First-principles data

Ni3Si (Pm-3m), Ru on Si's site / optB86b-vdW on r2SCAN geometries (remark: not checked against measurements) / solution energy (against bulk Ru and bulk Si): 3.13 eV
Y$_2$Si$_2$O$_7$ glass, one N2 molecule, most stable site in a single supercell, center 2.23 Å from the nearest unperturbed host atom, shortest guest–host distance d(N–O) = 2.57 Å / PBE0-D3(BJ) on r2SCAN+rVV10 geometries (remark: not checked against measurements; a learned potential made the glass; bonds of the glass change) / solution energy (from the free gas, negative if bound): 0.39 eV
interstitial Co in amorphous TeO$_2$, q = +3, midgap Fermi level, mean over the most stable site in each supercell / r²SCAN (remark: not checked against measurements; a learned potential made the glass) / solution energy (against bulk Co): 0.61 eV / solution energy (against a free Co atom): -4.01 eV
NbSi2 (P6222), interstitial Sn / r²SCAN (remark: not checked against measurements; it pushes an atom of Si off its site) / solution energy (against bulk Sn): 4.41 eV
Nb$_2$N (P$\bar{3}$1m, trigonal), Nb-site Os (Os$_\text{Nb}$), rich limits from the elemental reference phases or the onset of spontaneous vacancy formation, neglecting secondary compound phases / optB86b-vdW on r2SCAN geometries (remark: not checked against measurements) / solution energy (Nb-rich, Os from bulk Os): 2.59 eV / solution energy (N-rich, Os from bulk Os): 1.01 eV
GeSe$_2$ glass, one N2 molecule, most stable site in a single supercell, center 3.61 Å from the nearest unperturbed host atom, shortest guest–host distance d(N–Se) = 3.53 Å / r2SCAN on r2SCAN+rVV10 geometries (remark: not checked against measurements; a learned potential made the glass) / solution energy (from the free gas, negative if bound): -0.02 eV
amorphous SiO2 of ordinary density, built by bond switching, one NO molecule, at one cell's lowest site, centred 3 Å from the nearest atom of the undisturbed glass, closest contact N to O 2.77 Å / r2SCAN on r2SCAN+rVV10 geometries (remark: not checked against measurements; the glass is a bond-switching model; the search can miss sites where the gas takes an electron or reacts) / solution energy (from the free gas, negative if bound): -0.13 eV
Ti$_3$SiC$_2$ (P6$_3$/mmc, hexagonal), Si-site Ge (Ge$_\text{Si}$) / RPBE on r2SCAN geometries (remark: not checked against measurements) / solution energy (against bulk Ge and bulk Si): -0.07 eV